Simulation summary

At the r²SCAN+U level, KCrF6 [R-3, No. 148] shows a V/N of 13.8 Å³ per atom. According to r2SCAN, La2Au3Si [Fmmm] has an avg. Bader vol. (La) of 21.7 Å3, an avg. Bader vol. (Au) of 26.4 Å3 and an avg. Bader vol. (Si) of 20.7 Å3. According to r2SCAN, Y2ZnIn3 [Pmm2, No. 25] has an absorptive part ε2 of the interband dielectric function averaged from 800 to 2500 nm of 24. At the r²SCAN + spin-orbit coupling level, K2InSi4O10(OH) [P21/m, No. 11] shows a spin-splitting energy ΔE (VB) of 0.00 meV, a valence-band spin-splitting strength αv of 0.00 eV Å, an energy separation of the spin-split conduction bands of 0.00 meV and a conduction-band spin-splitting constant α of 0.00 eV Å. At the r²SCAN+U level, barium plutonate [Pm-3m, No. 221] shows a mean Bader charge on barium atoms of 1.60 e, a mean Bader charge on plutonium atoms of 2.39 e and a mean Bader charge on oxygen atoms of -1.33 e. At the r2SCAN level, ordered TiIn0.75Al0.25 [P4/mmm, No. 123] shows a density of states at the Fermi level of 0.62 per eV per atom. At the r²SCAN+rVV10 level, Cs6US6 [R-3] shows a minimum U–S interatomic distance of 2.60 Å and a minimum Cs–S interatomic distance of 3.32 Å. According to r2SCAN, V4InC3 [P63/mmc, No. 194] has a K0 of 220 GPa.